DFT results

According to rev-vdW-DF2, F–Si bond cleavage in adsorbed SiF, leaving F* and Si*, on tetragonal MoSi2(112) with Si termination (remark: the surface itself rearranges) has a F-Si bond length in the transition state (breaking bond) of 1.80 Å, an imaginary frequency of the transition state (magnitude, rigid slab) of 177 cm⁻¹, a q_ads(TS), net Bader charge of -0.32 e and a zero-point energy contribution to the forward activation barrier of -0.04 eV.

At the transition-state theory on r2SCAN+rVV10 level, the reaction P (adatom) + Sb (top layer) → P (top layer) + Sb (adatom) (an adatom's exchange into the top layer) on clean GaSb(110) surface (1.58 nm² simulation cell) (remark: not checked against measurements; a lower path may exist) shows a lg(k/s⁻¹) at 400 °C of 8.5, a lg(k/s⁻¹) at 550 °C of 9.2 and a lg(k/s⁻¹) at 700 °C of 9.7.

According to r2SCAN+rVV10, the etch step (*O)3SiF + HBr(g) → (*O)2SiBrF + *OH (HBr breaking the Si-O back bond) on α-cristobalite SiO2(101) slab terminated by 4.9 single Si–OH groups per nm² of surface (lateral cell size: 1.63 nm²) (remark: charges from the smooth valence density) has a Σq_Bader (gas-derived atoms, TS) of 0.00 e and a combined Bader charge of the atoms originally in the gas phase, with the products still adsorbed of 0.01 e.

According to r²SCAN, an O atom (bonded to 2 In and 2 Zn; 3.68 Å from the defect) at interstitial H (charge -1; as a hydroxyl; nearest metals In at 2.3 Å, Zn at 2.4 Å, Zn at 2.6 Å, In at 2.7 Å and Zn at 2.7 Å) in amorphous In-Zn-O with In:Zn = 1:3 (remark: such values missed their lab check; a learned potential made the glass; it may ionize in a larger cell; metals trap two of the electrons, and in HSE06 such forms are almost never as stable as charge +1; the sign means little, as η is near 1) has a nuclear quadrupole coupling constant C_Q of ¹⁷O of -1.54 MHz and a quadrupole asymmetry parameter η of 1.

At the r²SCAN level, interstitial hydrogen in amorphous indium gallium oxide (In:Ga = 3:1) (+1 charge state, OH with O bonded to In×2 (2.21/2.22 Å), d(H···O) = 2.04 Å to the next O) (remark: a learned potential made the glass; this method's wavenumbers just missed their lab check) shows a harmonic O–H stretch wavenumber of 3488 cm⁻¹, a length of the O–H bond of 0.979 Å and a Bader atomic charge of H of 0.60 e.

At the r2SCAN+rVV10 level, one zinc atom on an unsupported 1H-MoSe2 monolayer with a pair of selenium vacancies stacked directly above one another in the two faces (at the relaxed adatom position) shows a QTAIM charge of Zn of 0.29 e, a Hirshfeld magnetic moment of Zn of 0.00 μ_B, a spin moment of the whole cell (N↑ − N↓) of 0 μ_B and a nearest-neighbor Zn–Mo distance of 2.57 Å.

According to rev-vdW-DF2 on r2SCAN+rVV10 geometries, single palladium adatom on an unsupported perfect monolayer of h-BN (remark: not checked against measurements) has a penetration barrier through the sheet from the landing site of 6.71 eV.

According to GGA-PBEsol, interstitial oxygen impurity at the Σ5 (310)[001] symmetric tilt grain boundary of CsCl-type RuAl (1 solute atom per 0.84 nm²) (remark: not checked against measurements) has a solute-induced change in the work of separation per solute atom in the Rice-Wang model, lowest-energy site on either fracture surface (negative = embrittling) of -0.86 eV.

According to r2SCAN+rVV10, a bilayer of α-In2Se3-type Ga2Se3 (fourfold side up) on α-In2Se3-type Ga2Se3 (fourfold side down) in AbBcA CaBbC stacking (sites labeled bottom to top, uppercase for anions and lowercase for cations) (remark: not checked against measurements) has an energy relative to AbBcA BcAaB stacking of 7.90 meV per unit cell, a distance from the top atomic plane of the lower layer to the bottom atomic plane of the upper layer of 3.280 Å and a rigid-layer breathing mode frequency of 22.3 cm⁻¹.

According to DD-RSH-CAM, the Cr interstitial (Cr_i) in zinc blende GeSi (remark: a lower state may be missing; this method missed its lab check) has a q_max (stable charge states) of 1 e and a lowest stable charge state of 0.00 e.

At the ωB97M-V//r2SCAN+rVV10 level, the reaction N-H* + HfCl4 → N-HfCl3* + HCl on β-Si3N4(0001) with surface group densities of 6.0 nm⁻² (OH) and 6.0 nm⁻² (NH) (1.50 nm² periodic slab model) (remark: r2SCAN+rVV10 missed its lab check on barriers; a higher saddle may lie on the way; a lower path may exist; includes a surface proton's move; other bonds change too; the slab has a lower form) shows a ΔE‡ (from the adsorbed state) of 2.67 eV.

At the scalar-relativistic CCSD(T) level, an isolated pair of neutral As and Hg atoms (lowest electronic state found, classical scattering by the repulsive part of the potential, by centre-of-mass energy) (remark: not checked against measurements) shows a transport cross section at 100 eV of 4.91 Å², a transport cross section at 300 eV of 3.22 Å², a transport cross section at 1000 eV of 1.83 Å² and a transport cross section at 3000 eV of 1.00 Å².